HN<sub>2</sub>W in No. 156 by rev-vdW-DF2 => total magnetic moment per atom 0.00 μB per atom
rhodium orthovanadate (RhVO<sub>4</sub>) in No. 7, no spin by r²SCAN+U => formation energy -1.78 eV atom⁻¹
C<sub>2</sub>TaY<sub>2</sub> in No. 164, (10-13)-oriented surface by r²SCAN+D4 => surface energy per unit area 1.26 J m-2
Pd5AgHg2 in I4/mmm, (110) surface by DFT (r2SCAN) => surface energy per unit area 1.26 J m-2
DyMg3 in Fm-3m by DFT (r2SCAN) => bulk modulus B 43 GPa
BiIn<sub>3</sub>Te<sub>4</sub> in No. 139 by the Boltzmann equation for a metal (on r²SCAN's electron-phonon coupling, with PBEsol's spin-orbit correction) => conduction-electron mean free path at 300 K calculated with r2SCAN plus any correction for spin-orbit interaction 2.6 nm, ρ<sub>ph</sub>(300 K) from r2SCAN with any SOC correction 74.96 μΩ cm, r2SCAN resistivity of a square wire of width 8 nm at 300 K, including any spin-orbit correction 84.2 μΩ cm, r2SCAN Drude scattering time τ of electrons at 300 K, including any SOC correction 3.5 fs, resistivity along the most resistive direction divided by that along the least resistive (r²SCAN, any spin-orbit correction included) 1.21, phonon-limited resistivity at 300 K along the most conductive direction (r2SCAN, with any spin-orbit correction) 66.34 μΩ cm
As<sub>2</sub>Sr in No. 14, (010)-oriented surface by r²SCAN+rVV10 (remark: may be polar) => surface energy per unit area 0.81 J m-2
GePt<sub>2</sub>S<sub>6</sub> in No. 162 by r²SCAN+rVV10 => bulk modulus B 44 GPa